First-principles data

| Crystal | System | Theory | Remark | Quadrupole coupling C_Q of ¹⁷O [MHz] |
|---|---|---|---|---|
| a-InGaZnO4 (low density, 5.24 g/cc) | O atom (bonded to 2 Ga and 1 Zn at 1.81 to 1.97 Å), defect-free, melt-quenched sample 3 | HSE06 on r²SCAN geometries | such values missed their lab check; a learned potential made the glass | 5.34 |